DFT results

* reaction Ru(CH2CHCHCH2)(PhEt)* → Ru(CH2CHCCH2)(PhEt)* + H* on Ru(10-15) precovered with 5.9 NH per nm², 1.69 nm² cell, PhEt: ethylbenzene: rev-vdW-DF2 (remark: this method missed its lab check on clean surfaces' barriers; the layer rearranges into a higher form than its reference, and a lower one may exist; the search may have missed a lower arrangement of the layer; it binds differently on the clean surface) difference in gas-referenced transition-state energy between the covered and clean surfaces (covered − clean) 2.66 eV
* splitting of surface-bound N₂H₄ into surface-bound NH₂NH and H on the iridium (111) surface already carrying 1.9 cyclopentadienyl ligands per square nanometer, 1.61 nm² of surface per periodic cell: r2SCAN+rVV10//rev-vdW-DF2 (remark: the same calculation in rev-vdW-DF2 missed its lab check on clean surfaces' barriers; the layer has a lower arrangement that the search missed; the clean surface's cell may differ in width) difference in gas-referenced transition-state energy between the covered and clean surfaces (covered − clean) 0.46 eV
* reaction TiCpCl3* → TiCpCl2* + Cl* on Si-terminated C54-TiSi2(111) precovered with 3.3 (Cp) per nm², 1.82 nm² of surface per periodic cell: rev-vdW-DF2 (remark: this method missed its lab check on clean surfaces' barriers; only an estimate, as no saddle converged; the clean surface's cell may differ in width; it binds differently on the clean surface) difference in gas-referenced transition-state energy between the covered and clean surfaces (covered − clean) 0.73 eV
* H* release from Mo((CH₃)₃CN)2(N(CH₃)₂)2* to form Mo((CH₃)₃CN)2(CH₃NCH₂)(N(CH₃)₂)* on Mo(110) bearing a coadsorbed B layer of 24.0 atoms per nm², 1.75 nm² of surface per periodic cell: optB88-vdW//rev-vdW-DF2 (remark: the same calculation in rev-vdW-DF2 missed its lab check on clean surfaces' barriers; the search may have missed a lower arrangement of the layer; the clean surface's cell may differ in width) difference in gas-referenced transition-state energy between the covered and clean surfaces (covered − clean) 0.79 eV
* the reaction CH3OH* → CH3O* + H* on Rh(111) precovered with 1.3 acac per nm², 1.57 nm² cell, acac: acetylacetonate: RPBE//rev-vdW-DF2 (remark: the clean surface's cell may differ in width) difference in gas-referenced transition-state energy between the covered and clean surfaces (covered − clean) 0.01 eV
* SiH₃CH₃* → SiH₂CH₃* + H* on F-precovered, Si-terminated tetragonal MoSi₂(112) (16.9 F/nm²), 1.24 nm² of surface per periodic cell: r2SCAN+rVV10//rev-vdW-DF2 (remark: the same calculation in rev-vdW-DF2 missed its lab check on clean surfaces' barriers; the layer has a lower arrangement that the search missed; the surface itself rearranges; the layer rearranges into a higher form than its reference, and a lower one may exist; may include a further rebuilding of the surface; only an estimate, as no saddle converged; it binds differently on the clean surface) difference in gas-referenced transition-state energy between the covered and clean surfaces (covered − clean) 1.18 eV
* SiH₃–Cl bond-breaking step SiH₃Cl* → SiH₃* + Cl* on Si-terminated NbSi₂(101̄2) with 3.9 N(CH₃)₂ nm⁻² preadsorbed, 1.53 nm² of surface per periodic cell: optB88-vdW//rev-vdW-DF2 (remark: the same calculation in rev-vdW-DF2 missed its lab check on clean surfaces' barriers; the layer rearranges into a higher form than its reference, and a lower one may exist; only an estimate, as no saddle converged; it binds differently on the clean surface) difference in gas-referenced transition-state energy between the covered and clean surfaces (covered − clean) 0.67 eV
* reaction ScCp3* + H* → ScCp2* + CpH* on Al/Sc-terminated Al3Sc(111) precovered with 6.9 H per nm², 2.03 nm² of surface per periodic cell: rev-vdW-DF2 (remark: this method missed its lab check on clean surfaces' barriers; the surface itself rearranges; the search may have missed a lower arrangement of the layer; a lower path, on which other bonds change too, may exist; only an estimate, as no saddle converged; the clean surface's cell may differ in width; the clean surface's value is doubtful) difference in gas-referenced transition-state energy between the covered and clean surfaces (covered − clean) 0.96 eV
* dissociation of adsorbed Mo(CH₃NCH₂) into adsorbed Mo and adsorbed CH₃NCH₂ on Si-terminated Mo₃Si(110) precovered with 17.7 Si atoms/nm², 1.35 nm² of surface per periodic cell: optB88-vdW//rev-vdW-DF2 (remark: the same calculation in rev-vdW-DF2 missed its lab check on clean surfaces' barriers; the barrier may be too high, as the path starts above the reactants' lowest state; the search may have missed a lower arrangement of the layer; only an estimate, as no saddle converged) difference in gas-referenced transition-state energy between the covered and clean surfaces (covered − clean) -0.11 eV
* SiH₂Cl₂* dissociation into SiH₂Cl* and Cl* on Si-terminated CoSi₂(111) with 5.4 preadsorbed Co atoms per nm², 1.12 nm² of surface per periodic cell: r2SCAN+rVV10//rev-vdW-DF2 (remark: the same calculation in rev-vdW-DF2 missed its lab check on clean surfaces' barriers; the barrier may be far too high, as the path may not begin at the reactant's lowest pose; may include the slab's own magnetism; the program warned about an electronic state; the clean surface was searched harder than the layer; it binds differently on the clean surface) difference in gas-referenced transition-state energy between the covered and clean surfaces (covered − clean) -1.09 eV
* reaction Si2H6* + Cl* → SiH3SiH2* + HCl* on Si-terminated PtSi(011) (axes b < a < c) precovered with 6.3 Cl per nm², 1.58 nm² of surface per periodic cell: RPBE//rev-vdW-DF2 (remark: the barrier may be too high, as the path starts above the reactants' lowest state; the surface itself rearranges; the layer rearranges into a higher form than its reference, and a lower one may exist; the clean surface's value is doubtful) difference in gas-referenced transition-state energy between the covered and clean surfaces (covered − clean) 3.02 eV
* Langmuir–Hinshelwood step TiCl₄* + H* → TiCl₃* + HCl* on H-precovered (17.1 H per nm²), Al-terminated Al₃Ti(110), 1.4 nm² of surface per periodic cell: RPBE//rev-vdW-DF2 (remark: the barrier may be far too high, as the path may not begin at the reactant's lowest pose; the surface itself rearranges; the layer rearranges into a higher form than its reference, and a lower one may exist; the search may have missed a lower arrangement of the layer; it binds differently on the clean surface) difference in gas-referenced transition-state energy between the covered and clean surfaces (covered − clean) 1.92 eV